Calculated properties

formula & symmetry & functional & G [GPa] & Young's modulus E [GPa] & expt. \\
\hline
CrGa$_{3}$O$_{6}$ & P2$_{1}$/m, monoclinic & r2SCAN+U & 82 & 213 & - \\
In$_{3}$Mg$_{2}$ & Cmmm, orthorhombic & r2SCAN+rVV10 & 21 & 55 & - \\
Zr7Ta2N9 & Fm-3m & r²SCAN & 155 & 393 & - \\
InPtPdLi$_{2}$ & R3m, rhombohedral & r²SCAN & 21 & 58 & - \\
Mo$_{5}$FeY$_{18}$O$_{36}$ & P$\bar{3}$, trigonal & r2SCAN+U & 61 & 163 & - \\
LaAsS & Pnma, orthorhombic & r²SCAN & 44 & 109 & - \\
Ta$_{2}$SnO$_{6}$ & P$\bar{1}$, triclinic & r²SCAN & 36 & 90 & - \\
CaLaSbO & P4/nmm & r2SCAN+rVV10 & 36 & 92 & - \\
Mo$_{19}$Si$_{5}$B$_{16}$ & P$\bar{4}$m2, tetragonal & r²SCAN & 179 & 446 & - \\
Al$_{4}$ZnAs$_{4}$Te & I$\bar{4}$, tetragonal & r²SCAN & 39 & 98 & - \\
zirconium(IV) oxide (ZrO$_{2}$) & Pbcn, orthorhombic & r²SCAN & 63 & 164 & ZrO2 (monoclinic, P21/c): shear modulus = 96.3 GPa (polycrystal, 298 K); ZrO2 (phase not stated): Young's modulus = 200 GPa (structural ceramic) \\
ScZr11N16 & Pm & r²SCAN & 114 & 290 & - \\
Rh$_{4}$In$_{3}$Li$_{2}$NaF$_{24}$ & R$\bar{3}$, rhombohedral & r²SCAN & 25 & 64 & - \\
ZnTiN2 & Pna21 & r²SCAN & 61 & 163 & - \\
NbCa$_{4}$Li$_{10}$NaSi$_{4}$S$_{20}$ & C2, monoclinic & r2SCAN+rVV10 & 20 & 53 & - \\
ZnW$_{8}$Si & P4/nmm, tetragonal & r²SCAN & 133 & 345 & - \\
MoSnTiO$_{7}$ & P2$_{1}$/c, monoclinic & r2SCAN+rVV10 & 45 & 117 & - \\
Ge$_{2}$S$_{3}$ & P2$_{1}$/c, monoclinic & r²SCAN & 9 & 22 & Ge2S3 (amorphous): shear modulus = 10.46 GPa (glass, listed for glass transition range) \\
CaN2OZr2 & #129 & r²SCAN & 127 & 312 & - \\
V$_{4}$In$_{3}$NiO$_{16}$ & P$\bar{1}$, triclinic & r2SCAN+U & 46 & 117 & - \\
AuNiCa$_{2}$ & P$\bar{1}$, triclinic & r²SCAN & 24 & 61 & - \\
Nb29Se6S4 & C2/m & r²SCAN & 39 & 103 & - \\
TaBa$_{2}$As$_{3}$ & Pnma, orthorhombic & r2SCAN+rVV10 & 22 & 57 & - \\
Bi$_{3}$Ba$_{8}$SbSe$_{2}$ & C2, monoclinic & r²SCAN & 15 & 39 & - \\